Computed values

When the point defect Bi(Si) in L12 Ni3Si (site fraction 1/8) is calculated with r²SCAN+rVV10, the density of states within about 0.4 eV of the Fermi level is 0.581 states/eV per atom. When Bi incorporated on the Al sublattice (site 2 of 3) in MnAl₆ (Cmcm, No. 63) (1 in 24) is calculated with v2-sregTM, the density of states within about 0.4 eV of the Fermi level is 0.358 states/eV per atom.